{"compound": "Al2O3 (alumina)", "space_group": "No. 167", "system": "corundum phase, relaxed shear deformation on the (0001) plane in the [-1100] direction", "method": "RPBE", "remark": "past the first instability in r2SCAN", "Cauchy shear stress at 21% shear strain [GPa]": 17.4, "Cauchy shear stress at 22.8% shear strain [GPa]": 17.0, "Cauchy shear stress at 24.5% shear strain [GPa]": 15.5}
{"compound": "ZnO (P63mc) with Ca on 2.78% of the Zn sites (1.2×10²¹ cm⁻³)", "system": "periodic array of neutral dopants, at the undoped r2SCAN lattice, no spin-orbit coupling", "method": "TASK on r²SCAN geometries", "remark": "not checked against measurements", "VBM energy of the doped crystal relative to the pristine VBM, after alignment at the host cores [eV]": -0.003, "unfolded weight at the valence band edge Ev [%]": 96, "Ca-projected weight of the valence-band edge [%]": 0.2, "EC(doped) − EC(undoped) with the host cores aligned [eV]": 0.089, "retained spectral weight at the conduction band minimum (CBM) [%]": 96, "CBM weight on Ca [%]": 0.4}